First-principles data

H2 adsorbed on Mo(110) precovered with 4.5 N(CH3)2 per nm², 1.12 nm² cell by RPBE//rev-vdW-DF2 (remark: the same calculation in rev-vdW-DF2 missed its lab check on clean surfaces; it may split as it lands; it binds differently on the clean surface) => change in adsorption energy relative to the clean surface (positive = weaker binding) 0.23 eV
CO2 adsorbed on Ru(0001) precovered with 9.8 O per nm², 1.02 nm² cell by r²SCAN+rVV10//rev-vdW-DF2 (remark: the same calculation in rev-vdW-DF2 missed its lab check on clean surfaces; it binds differently on the clean surface) => change in adsorption energy relative to the clean surface (positive = weaker binding) 0.45 eV